| compound | system | theory | remark | incorporation energy relative to the isolated gas species (negative if bound) [eV] |
|---|---|---|---|---|
| densified amorphous SiO2 | one CH4 molecule, at one cell's lowest site, centred 2.84 Å from the nearest atom of the undisturbed glass, closest contact H to O 2.25 Å | rev-vdW-DF2 on r2SCAN+rVV10 geometries | not checked against measurements; the glass is a bond-switching model | 0.23 |